Computed values

compound & symmetry & system & functional & result \\
\hline
Zn₂ZrO₄ & Imma & - & r²SCAN+D3(BJ) & hole eff. mass (directional harmonic avg.) 1.413 mₑ \\
Ti & P6/mmm & +1.5% uniaxial strain along [0001] & HSE & electronic density of states near the Fermi level (within about 0.2 eV) 0.472 states/eV per atom; average Fermi velocity 2.285 10⁵ m/s; E(ε) − E(0) 3.737 meV atom⁻¹; uniaxial stress σ (positive in tension) 4.207 GPa \\